DFT results

PBEsol on r2SCAN+rVV10 geometries run on wurtzite-phase Al₀.₆₇Sc₀.₃₃N(0001) layer between two platinum (111) contacts held at the same potential, 8 cation planes thick, ordered alloy with zigzag chains of the rarer cation, fcc Pt strained to fit the film, single domain, with 1/3 F added for each outermost cation at its top interface (remark: not checked against measurements; an interface reacted) finished: ΔΦBn (mean of top and bottom interfaces, up minus down polarization) = -0.73 eV, energy asymmetry between the polar states, E(Pup) − E(P_down) = -0.24 J/m2
LDA on r2SCAN+rVV10 geometries run on shorted capacitor of wurtzite Al0.67Sc0.33N (0001) on Pt(111) and under W-ended WN(0001), 8 cation planes thick, ordered alloy with zigzag chains of the rarer cation, fcc Pt and NiAs-type WN strained to fit the film, abrupt single-domain model (remark: not checked against measurements) finished: ΔΦBn (mean of top and bottom interfaces, up minus down polarization) = 0.12 eV, energy asymmetry between the polar states, E(Pup) − E(P_down) = 2.13 J/m2
PBEsol on r2SCAN+rVV10 geometries run on MFM capacitor at 0 V (ferroelectric: Pca21 Hf₀.₅Zr₀.₅O₂ (111), both electrodes: Pt (111)), 6 cation planes thick, ordered alloy, fcc Pt strained to fit the film, abrupt single-domain model, polarization counted from cubic fluorite, with 1/2 O added and 1/2 H added for each outermost cation at its top interface (remark: not checked against measurements; an electrode reconstructed) finished: ΔΦBn (mean of top and bottom interfaces, up minus down polarization) = 0.00 eV, energy asymmetry between the polar states, E(Pup) − E(P_down) = -0.21 J/m2
PBEsol on r2SCAN+rVV10 geometries run on short-circuited TiN(111)/Pca2_1-ZrO₂(001)/TiN(111) heterostructure with each electrode terminated by its Ti plane, 8 cation planes thick, rock-salt TiN strained to fit the film, abrupt single-domain model, polarization counted from cubic fluorite, with 1 O removed for each outermost cation at its top interface (remark: not checked against measurements; a band edge is near the Fermi level in r2SCAN+rVV10, so carriers may spill into the film; electrons in the film probably pin an interface's barrier) finished: ΔΦBn (mean of top and bottom interfaces, up minus down polarization) = -0.16 eV
LDA on r2SCAN+rVV10 geometries run on short-circuited TiN(111)/Pca2_1-Hf₀.₅Zr₀.₅O₂(001)/TiN(111) heterostructure with each electrode terminated by its Ti plane, 8 cation planes thick, ordered alloy, rock-salt TiN strained to fit the film, single domain, polarization counted from cubic fluorite, with Ga in place of all the outermost cations and 1/2 O removed for each outermost cation at its top interface (remark: not checked against measurements; an interface reacted) finished: ΔΦBn (mean of top and bottom interfaces, up minus down polarization) = 0.00 eV, energy asymmetry between the polar states, E(Pup) − E(P_down) = -0.74 J/m2
PBEsol on r2SCAN+rVV10 geometries run on a shorted capacitor of wurtzite Al0.67Sc0.33N (0001) on Pt(111) and under Pd(111), 8 cation planes thick, ordered alloy with zigzag chains of the rarer cation, fcc Pt and fcc Pd strained to fit the film, abrupt single-domain model (remark: not checked against measurements) finished: ΔΦBn (mean of top and bottom interfaces, up minus down polarization) = -0.27 eV, energy asymmetry between the polar states, E(Pup) − E(P_down) = 0.10 J/m2
r2SCAN+rVV10 run on shorted FeCAP made of (001)-oriented Pca21 HfO₂ and W(110) electrodes, 8 cation planes thick, bcc W strained to fit the film, abrupt single-domain model, polarization counted from cubic fluorite, with 1 O removed for each outermost cation at its top interface (remark: not checked against measurements) finished: ΔΦBn (mean of top and bottom interfaces, up minus down polarization) = -0.89 eV, energy asymmetry between the polar states, E(Pup) − E(P_down) = 0.59 J/m2, first-order offset voltage applied to the top electrode to make Pup and P_down equally stable = -0.56 V
PBEsol on r2SCAN+rVV10 geometries run on a shorted capacitor of polar (Pca21) ZrO2 (001) between Mo(110) electrodes, 8 cation planes thick, bcc Mo strained to fit the film, abrupt single-domain model, polarization counted from cubic fluorite, with 1/2 F added for each outermost cation at its top interface (remark: not checked against measurements) finished: ΔΦBn (mean of top and bottom interfaces, up minus down polarization) = 0.04 eV, energy asymmetry between the polar states, E(Pup) − E(P_down) = -0.13 J/m2
RPBE on r2SCAN+rVV10 geometries run on shorted capacitor of polar (Pca21) Hf0.5Zr0.5O2 (001) on Ti-ended TiN(111) and under Mo(110), 8 cation planes thick, ordered alloy, rock-salt TiN and bcc Mo strained to fit the film, abrupt single-domain model, polarization counted from cubic fluorite (remark: not checked against measurements) finished: ΔΦBn (mean of top and bottom interfaces, up minus down polarization) = 0.36 eV, energy asymmetry between the polar states, E(Pup) − E(P_down) = -0.64 J/m2
r2SCAN+rVV10 run on wurtzite-phase Al₀.₆₇Sc₀.₃₃N(0001) layer between two molybdenum (110) contacts held at the same potential, 8 cation planes thick, ordered alloy with zigzag chains of the rarer cation, bcc Mo strained to fit the film, abrupt single-domain model, with Nb in place of the metal of the electrode's first plane at its top interface (remark: not checked against measurements) finished: ΔΦBn (mean of top and bottom interfaces, up minus down polarization) = 0.14 eV, energy asymmetry between the polar states, E(Pup) − E(P_down) = 0.44 J/m2, first-order offset voltage applied to the top electrode to make Pup and P_down equally stable = -0.20 V
r2SCAN+rVV10 run on slab of hexagonal wurtzite Al₀.₆₇Sc₀.₃₃N(0001) in contact on both sides with the (0001) surface of short-circuited ruthenium electrodes, 8 cation planes thick, ordered alloy with zigzag chains of the rarer cation, hcp Ru strained to fit the film, abrupt single-domain model, with 1/3 N removed for each outermost cation at its top interface (remark: not checked against measurements) finished: ΔΦBn (mean of top and bottom interfaces, up minus down polarization) = -0.43 eV, energy asymmetry between the polar states, E(Pup) − E(P_down) = 0.51 J/m2, first-order offset voltage applied to the top electrode to make Pup and P_down equally stable = -0.24 V
PBEsol on r2SCAN+rVV10 geometries run on a shorted capacitor of polar (Pca21) Hf0.5Zr0.5O2 (001) between Si-ended CoSi2(001) electrodes, 8 cation planes thick, ordered alloy, fluorite-type CoSi2 strained to fit the film, abrupt single-domain model, polarization counted from cubic fluorite, with 1/2 H added for each outermost cation at its top interface (remark: not checked against measurements; the electrode is strained by up to 5.1%) finished: ΔΦBn (mean of top and bottom interfaces, up minus down polarization) = -0.19 eV, energy asymmetry between the polar states, E(Pup) − E(P_down) = 0.50 J/m2